Calculated properties

Heusler NbCo2Al(110), film thickness 6.3 Å by PBEsol -> surface energy 2.31 J/m²